First-principles data

V$_3$Nb$_2$Al (P4/mmm, tetragonal)
functional: TM
cell volume per atom: 15.2 Å³ per atom

Ca$_2$Pd$_6$Ga (C2/m, monoclinic)
functional: DFT (r2SCAN)
cell volume per atom: 18.0 Å³ per atom

CdHg3STe3 (Pmm2)
functional: DFT-PBEsol
cell volume per atom: 31.9 Å³ per atom

Ga$_4$BPAs$_4$ (Imm2, orthorhombic)
functional: vdW-DF3-opt2
cell volume per atom: 20.6 Å³ per atom